Computed values

1. VAu3Se4 in P-43m, no. 215: GGA-PBEsol formation energy per atom -0.21 eV per atom
2. V2BaO6(010) surface in C2/m, no. 12, 3.7 Å thick film: r²SCAN theoretical direct band gap 3.084 eV
3. PdV(100) surface in Pnma, no. 62, 13.8 Å thick film: r²SCAN electron work function 4.34 eV
4. ordered Si0.5Ge0.1875Sn0.3125 in P1, no. 1, neutral Si vacancy (site 6 of 8), supercell size: 32 atoms, reference: pure elements: HSE (remark: doubtful: it includes the strain energy of another functional's geometry) defect formation energy 2.15 eV